DFT results

We ran ωB97M-V//ωB97X-D3(BJ) on the gas-phase dissociation CF3CH=CHCF3⁺ → CF3CHCHCF2⁺ + F (parent molecule: (E)-1,1,1,4,4,4-hexafluoro-2-butene) (remark: not checked against measurements) and found that its reaction energy for dissociation at 0 K is 1.58 eV.
We ran ωB97M-V//ωB97X-D3(BJ) on the gas-phase dissociation TeEtF⁺ → TeF⁺ + C2H5 (remark: not checked against measurements) and found that its reaction energy for dissociation at 0 K is 3.07 eV.
When the unimolecular decomposition SiH(NiPr2)⁻ → H + Si(NiPr2)⁻ in vacuum is calculated with ωB97M-V//ωB97X-D3(BJ) (remark: not checked against measurements; a ground state's spin is unsure; more diffuse functions might bind the anion more), the reaction energy for dissociation at 0 K is 3.22 eV.
We ran ωB97M-V//ωB97X-D3(BJ) on the gas-phase dissociation W(vinyl)Cl5⁻ → W(vinyl)Cl4 + Cl⁻ (remark: not checked against measurements; far from the other functionals) and found that its reaction energy for dissociation at 0 K is 2.20 eV.
We ran ωB97M-V//ωB97X-D3(BJ) on the gas-phase dissociation Ti(NMe2)4⁺ → Ti(NMe2)3⁺ + NMe2 (remark: not checked against measurements) and found that its reaction energy for dissociation at 0 K is 2.20 eV.
When the IrS⁺ + S dissociation channel of the isolated, rearranged IrS2⁺ ion is calculated with ωB97M-V//ωB97X-D3(BJ) (remark: not checked against measurements; unsure, as CCSD(T) disagrees; a ground state's spin is unsure; spin-contaminated), the reaction energy for dissociation at 0 K is 4.09 eV.
We ran ωB97M-V//ωB97X-D3(BJ) on loss of I⁻ from gaseous SnFI⁻ to give SnF (remark: not checked against measurements) and found that its reaction energy for dissociation at 0 K is 1.32 eV.
We ran ωB97M-V//ωB97X-D3(BJ) on the gas-phase dissociation RuH2(PF3)2⁺ (rearranged) → RuH(PF3)2 + H⁺ (remark: not checked against measurements) and found that its reaction energy for dissociation at 0 K is 8.28 eV.
When the gas-phase dissociation GaCl3(NH3)⁻ (in loosely held pieces) → GaCl2(NH3) + Cl⁻ is calculated with ωB97M-V//ωB97X-D3(BJ) (remark: not checked against measurements), the reaction energy for dissociation at 0 K is 1.79 eV.
We ran ωB97M-V//ωB97X-D3(BJ) on the gas-phase dissociation Ti(NHMe)(OMe)3⁻ → Ti(OMe)3⁻ + NHMe (remark: not checked against measurements) and found that its reaction energy for dissociation at 0 K is 3.44 eV.
When the gas-phase dissociation ReO2Cl⁻ → ReOCl⁻ + O is calculated with ωB97M-V//ωB97X-D3(BJ) (remark: not checked against measurements), the reaction energy for dissociation at 0 K is 6.99 eV.
We ran ωB97M-V//ωB97X-D3(BJ) on the gas-phase dissociation AsH2(OSiMe3)⁺ → AsH2⁺ + OSiMe3 (remark: not checked against measurements) and found that its reaction energy for dissociation at 0 K is 3.91 eV.
We ran ωB97M-V//ωB97X-D3(BJ) on the fragmentation of gaseous GeH2(CF3)⁺ to GeH(CF3)⁺ and a neutral H atom (remark: not checked against measurements) and found that its reaction energy for dissociation at 0 K is 3.31 eV.
We ran ωB97M-V//ωB97X-D3(BJ) on formation of the O⁺ fragment ion from gaseous PdOCl⁺ by neutral loss of PdCl (remark: not checked against measurements; spin-contaminated) and found that its reaction energy for dissociation at 0 K is 5.38 eV.
We ran ωB97M-V//ωB97X-D3(BJ) on the gas-phase dissociation BF3(py)⁺ (in loosely held pieces) → BF3⁺ + pyridine (py: pyridine) (remark: not checked against measurements) and found that its reaction energy for dissociation at 0 K is 6.23 eV.
When the gas-phase dissociation Ge(OMe)⁻ → Ge⁻ + OCH3 is calculated with ωB97M-V//ωB97X-D3(BJ) (remark: not checked against measurements), the reaction energy for dissociation at 0 K is 3.08 eV.
We ran ωB97M-V//ωB97X-D3(BJ) on the gas-phase fragmentation of precursor ion Rh(OAc)2⁺ to product ion Rh(OAc)⁺ and neutral OAc (remark: not checked against measurements; a ground state's spin is unsure) and found that its reaction energy for dissociation at 0 K is 3.28 eV.
When the gas-phase dissociation InMe2(NH2)⁺ → InMe2⁺ + NH2 is calculated with ωB97M-V//ωB97X-D3(BJ) (remark: not checked against measurements), the reaction energy for dissociation at 0 K is 1.06 eV.
When the gas-phase dissociation BCl2(OEt)⁺ → BCl(OEt)⁺ + Cl is calculated with ωB97M-V//ωB97X-D3(BJ) (remark: not checked against measurements), the reaction energy for dissociation at 0 K is 0.90 eV.
We ran ωB97M-V//ωB97X-D3(BJ) on the gas-phase dissociation Se(NEtMe)(OH)⁺ → Se(OH)⁺ + NEtMe (remark: not checked against measurements; the ion is at best metastable) and found that its reaction energy for dissociation at 0 K is 3.64 eV.
We ran ωB97M-V//ωB97X-D3(BJ) on the gas-phase dissociation TaF4(NHMe)⁺ → TaF3(NHMe) + F⁺ (remark: not checked against measurements) and found that its reaction energy for dissociation at 0 K is 14.39 eV.
When the gas-phase dissociation SnCl3(NC4H8)⁻ → SnCl3⁻ + NC4H8 (ligand: pyrrolidino) is calculated with ωB97M-V//ωB97X-D3(BJ) (remark: not checked against measurements), the reaction energy for dissociation at 0 K is 0.38 eV.
We ran ωB97M-V//ωB97X-D3(BJ) on the gas-phase dissociation GaMe2Br⁻ → GaMeBr⁻ + CH3 (remark: not checked against measurements) and found that its reaction energy for dissociation at 0 K is 1.67 eV.
When the gas-phase dissociation SnMe(OMe)3⁻ → Sn(OMe)3⁻ + CH3 is calculated with ωB97M-V//ωB97X-D3(BJ) (remark: not checked against measurements), the reaction energy for dissociation at 0 K is 0.36 eV.